Simulation summary

Pt_2 on NH-terminated TiN(111), NH filling every site of the next N layer, most stable structure that is 3D or stands on the surface by r2SCAN+rVV10 (remark: an idealized termination) -> r_min(Pt-Pt) within the cluster 2.36 Å, min. distance to a surface hydrogen atom 2.01 Å, Bader charge transfer from the cluster to the support (positive when the cluster loses electrons) -0.49 e, cluster net spin magnetic moment from Hirshfeld analysis 1.1 Bohr magnetons, adhesion energy from a single-point free-cluster reference at the supported geometry (positive if bound) 2.37 eV